r²SCAN gives WC-type niobium mononitride [P$\bar{6}$m2, hexagonal] a −ΔE$_{rxn}$ with solid Ni of 0.00 eV per Ni atom and a weight gain in the first step of nickel uptake of 0.0 %.
r²SCAN predicts that WC-type vanadium mononitride has a −ΔE$_{rxn}$ with solid Ni of 0.00 eV per Ni atom and a weight gain in the first step of nickel uptake of 0.0 %.
r²SCAN gives W$_3$VC$_4$ [P6$_3$/mmc, hexagonal] (remark: the crystal is unstable) a −ΔE$_{rxn}$ with solid Ni of 0.02 eV per Ni atom.